Computed values

With DFT (r2SCAN), we obtain for Sc2SiGe (Amm2) (+3.38% shear strain between [010] and [001]) a lowest optical phonon at the zone centre (negative if imaginary) of 151.8 cm⁻¹.
With DFT (LDA), we obtain for AuBiOSe (P4/nmm) a lowest optical phonon at the zone centre (negative if imaginary) of -75.54 cm⁻¹.
Calculations on Ag3Mg2BiO6 (C2/m) with hybrid DFT (HSE06) yield a lowest optical phonon at the zone centre (negative if imaginary) of 77.93 cm⁻¹.
Calculations on La2Ir3Ge (R-3m) with vdW-DF2 yield a lowest optical phonon at the zone centre (negative if imaginary) of -45.73 cm⁻¹.